First-principles data

At the DD-r²SCAN level, the Zn_{Ga}–Zn_{Ga} center in InGaZnO4 [P2/m, No. 10] (cation-ordered structure, lowest-energy configuration for each charge state) (remark: the supercell may bias an open shell's anisotropy; not checked against measurements) shows a slope of the formation energy with tensile biaxial strain in the (001) plane (charge -1, Fermi level at the valence band top) of -115 meV/% and a slope of the formation energy with tensile strain under uniaxial stress along [100] (charge -1, Fermi level at the valence band top) of -5 meV/%.
According to DFT (r2SCAN), the point defect Cu_{Al} in alpha-Al2O3 [R-3c, No. 167] (ground-state structure at each charge state q) (remark: the supercell may bias an open shell's anisotropy; not checked against measurements) has a slope of the formation energy with tensile biaxial strain in the (001) plane (charge 0) of -64 meV/% and a slope of the formation energy with tensile strain under uniaxial stress along [100] (charge 0) of -23 meV/%.